DFT results

crystal	symmetry	case	method	remark	result
elemental silicon (Si)	Fd-3m, no. 227	Ti on an interstitial site at the 90° Lomer dislocation, Burgers vector 1/2⟨110⟩, line along ⟨110⟩, glide plane (001), core structure: 5/7 ring, one defect per 15.4 Å of line	HSE06 on r2SCAN geometries	not checked against measurements; the crystal between the cell's cores is strongly sheared	lowest-formation-energy charge state in the dislocation core, EF at midgap 1 e; stable q (bulk site, EF − EV = Eg/2) 1 e; core-site defect level (+2/+1) above bulk Ev 0.37 eV; core-site defect level (+1/0) above bulk Ev 0.60 eV; +2/+1 charge-state transition energy in the bulk crystal, away from the dislocation, referenced to the bulk valence band edge 0.14 eV; +1/0 charge-state transition energy in the bulk crystal, away from the dislocation, referenced to the bulk valence band edge 1.07 eV
an extra Al atom in hydrogenated amorphous silicon, with 10% H	-	Fermi level at mid-gap	PBEsol on r2SCAN geometries	not checked against measurements; a learned potential made the glass; the cell was lower at charge 0, which isn't counted; this method may prefer other sites	most stable charge state 1 e
Ni dissolved interstitially in low-k organosilicate glass (SiCOH) with two CH3 groups for every three Si	-	Fermi level at mid-gap	r2SCAN meta-GGA	not checked against measurements; the glass is a bond-switching model; a higher charge may be more stable	most stable charge state 1 e
Li atom dissolved interstitially in amorphous Zn2SiO4	-	Fermi level at mid-gap	r2SCAN meta-GGA	not checked against measurements; a learned potential made the glass	most stable charge state 1 e
carbon (C)	Fd-3m, no. 227	B substituting for C at the 90° Shockley partial, Burgers vector 1/6⟨112⟩, line along ⟨110⟩, glide plane (111), core structure: glide set, with the double-period reconstruction, one defect per 10.1 Å of line	HSE06 on r2SCAN geometries	not checked against measurements	lowest-formation-energy charge state in the dislocation core, EF at midgap -1 e; stable q (bulk site, EF − EV = Eg/2) -1 e; core-site defect level (0/-1) above bulk Ev 0.25 eV
an extra Sn atom in fluorosilicate glass (SiOF) with 7% F	-	Fermi level at mid-gap	PBEsol on r2SCAN geometries	not checked against measurements; the glass is a bond-switching model	most stable charge state 1 e
Na atom dissolved interstitially in amorphous La2O3	-	Fermi level at mid-gap	HSE06 on r2SCAN geometries	not checked against measurements; a learned potential made the glass	most stable charge state 1 e
Ir atom dissolved interstitially in amorphous Al2O3	-	Fermi level at mid-gap	PBEsol on r2SCAN geometries	not checked against measurements; a learned potential made the glass	most stable charge state 1 e
gallium mononitride (GaN)	P63mc, no. 186	Ga-site Cr at an a-type TED, Burgers vector 1/3⟨11-20⟩, line along [0001], glide plane (1-100), core structure: 5/7 ring, one defect per 10.4 Å of line	HSE06 on r2SCAN geometries	not checked against measurements	thermodynamically stable defect charge state at the core, EF at 51% of the band gap above the VBM 0.00 e; thermodynamically stable defect charge state in bulk, EF at 51% of the band gap above the VBM 1 e; core-site defect level (0/-1) above bulk Ev 2.43 eV; +1/0 charge-state transition energy in the bulk crystal, away from the dislocation, referenced to the bulk valence band edge 2.01 eV; 0/-1 charge-state transition energy in the bulk crystal, away from the dislocation, referenced to the bulk valence band edge 3.01 eV
interstitial Mg in OSG (SiCOH) (a quarter of bridging linkages CH2)	-	Fermi level at mid-gap	HSE06 on r2SCAN geometries	not checked against measurements; the glass is a bond-switching model; no lower charge was tried	most stable charge state 0.00 e
an extra Al atom in amorphous Sc2O3	-	Fermi level at mid-gap	r2SCAN+rVV10 on r2SCAN geometries	not checked against measurements; a learned potential made the glass	most stable charge state 3 e
gallium monoarsenide (GaAs)	F-43m, no. 216	As-site Ga in the core of the 30° As-core Shockley partial, Burgers vector 1/6⟨112⟩, line along ⟨110⟩, glide plane (111), core structure: glide set, with its core atoms paired along the line, one defect per 16.0 Å of line	HSE06 on r2SCAN geometries	not checked against measurements	lowest-formation-energy charge state in the dislocation core, EF at midgap -1 e; stable q (bulk site, EF − EV = Eg/2) -1 e; +1/0 charge-state transition energy in the bulk crystal, away from the dislocation, referenced to the bulk valence band edge 0.13 eV; 0/-1 charge-state transition energy in the bulk crystal, away from the dislocation, referenced to the bulk valence band edge 0.33 eV; -1/-2 charge-state transition energy in the bulk crystal, away from the dislocation, referenced to the bulk valence band edge 0.73 eV